DFT results

With rVV10, we obtain for Br incorporated on the Se sublattice (site 2 of 6) in InBi$_3$Se$_6$ [P2$_1$/m, no. 11] (1 of 24 replaced) (remark: doubtful: it includes the strain energy of another functional's geometry) a substitutional energy of -0.8 eV.
Calculations on a film with its surfaces parallel to the (100) planes of In$_3$MgBa (about 7 Å thick, with gallium in place of the outermost indium) with r2SCAN meta-GGA yield a work function Φ of 3.2 eV.
Calculations on NiCoMo [P3m1, no. 156] with TM (remark: doubtful: it includes the strain energy of another functional's geometry) yield a heat of formation of 0.3 eV/atom.
With vdW-DF3-opt2, we obtain for a neutral vacant As site in Al$_2$GaP$_2$As [Cm, no. 8] (36 atoms per supercell, pure elements as reference) (remark: doubtful: it includes the strain energy of another functional's geometry) an E$_f$ of 3.6 eV.
Calculations on VWMo$_2$Se$_5$Te$_3$ [Pm, no. 6] with r2SCAN-L (remark: doubtful: it includes the strain energy of another functional's geometry) yield a Mo$_3$VSe$_5$Te$_3$–W$_3$VSe$_5$Te$_3$ mixing energy (Pm endmembers as reference) of -3.628 meV/atom.
With HSE06 hybrid DFT, we obtain for the KLiCu2Cl4(001) surface [I222] (thickness t = 12.0 Å) a mean nearest-neighbor separation of 2.324 angstrom, a height difference between the highest and lowest nuclei in the film of 11.02 angstrom and a shortest interatomic contact of 2.134 angstrom.
With revPBE0, we obtain for AlGa$_2$P$_2$As [Pmm2, no. 25] a calculated largest energy gap near the Fermi level of 2.681 eV and a calculated HOMO-LUMO energy gap ΔE$_{HL}$ of 2.681 eV.
With r2SCAN+rVV10, we obtain for the CrBa$_2$O$_3$F(100) surface [P4/nmm, no. 129] (9.8 Å thick film) a magnetization M of 0.4 μ_B/atom.
Calculations on the RhMnZr$_2$(110) surface [P4/mmm, no. 123] (4.5 Å thick film) with HSE06 hybrid DFT (remark: doubtful: a missing or small moment may come from starting with too little spin, or none) yield a work function Φ of 3.5 eV.
With r2SCAN-L, we obtain for Al$_2$V$_5$ [C2/m, no. 12] (remark: doubtful: it includes the strain energy of another functional's geometry) a heat of formation of -0.2 eV/atom.
With DFT (PBEsol), we obtain for AlTa$_3$ [Cmcm, no. 63] a DOS near E$_F$ (about ±0.2 eV) of 0.513 states/eV per atom.
Calculations on the SnPd$_2$Tb(110) surface [Fm-3m, no. 225] (9.5 Å thick film) with HSE06 hybrid DFT yield a calculated bandgap energy of 0.0 eV.